Simulation summary

Compound, Space group, Functional, Remark, "Energy of mixing ΔE_mix (reference states: Zn3Ga5 and Zn3Al5, both in space group R-3m) [meV per atom]"
Zn3Al3Ga2, R-3m, r2SCAN, doubtful: the cell and its end members may not have kept one structure, 6.792
Zn3Al4Ga, R-3m, HSE06, doubtful: the cell and its end members may not have kept one structure, -0.139